First-principles data

With hybrid DFT (HSE06), we obtain for a pair made of a gallium monovacancy and substitutional fluorine on the oxygen site in monoclinic gallium(III) oxide (charge -1, spin 1/2, on the Ga site with 4 O at a mean 1.84 Å and the O site with 3 Ga at a mean 1.91 Å, about Cs symmetry, nucleus: Ga with 6 O at 1.91 to 2.09 Å, 1.97 Å from the atom with the most spin, mean of 2 alike) a ⁶⁹Ga quadrupole coupling constant of 11.7 MHz, a nuclear quadrupole coupling asymmetry η of 0.13, a spin density integrated over the atom's Voronoi cell of -0.007 electrons, a PAW-sphere s spin population of the atom of -0.005 electrons, a spin-up minus spin-down p occupation in the atom's PAW sphere of -0.008 electrons and a N_d↑ − N_d↓ in the atom's PAW sphere of 0.001 electrons.
Calculations on a pair made of a gallium monovacancy and substitutional iron on the gallium site in gallium nitride (GaN) (charge -2, spin 3, about C1 symmetry, nucleus: Ga with 4 N at 1.92 to 1.96 Å, 5.54 Å from the atom with the most spin) with hybrid DFT (HSE06) yield a ⁶⁹Ga quadrupole coupling constant of 14.1 MHz, a nuclear quadrupole coupling asymmetry η of 0.26, a spin density integrated over the atom's Voronoi cell of -0.005 electrons, a PAW-sphere s spin population of the atom of -0.006 electrons, a spin-up minus spin-down p occupation in the atom's PAW sphere of -0.011 electrons and a N_d↑ − N_d↓ in the atom's PAW sphere of 0.009 electrons.
With hybrid DFT (HSE06), we obtain for Al on Zn's site next to a vacancy of Zn in InGaZnO4 (P2/m) (Ga and Zn ordered in rows, charge 0, spin 1/2, about C1 symmetry, nucleus: Ga with 4 O at 1.87 to 1.88 Å, 2.36 Å from the atom with the most spin) (remark: this charge is never the stable one) a ⁶⁹Ga quadrupole coupling constant of -10.9 MHz, a nuclear quadrupole coupling asymmetry η of 0.58, a spin density integrated over the atom's Voronoi cell of -0.006 electrons, a PAW-sphere s spin population of the atom of -0.004 electrons, a spin-up minus spin-down p occupation in the atom's PAW sphere of -0.006 electrons and a N_d↑ − N_d↓ in the atom's PAW sphere of 0.002 electrons.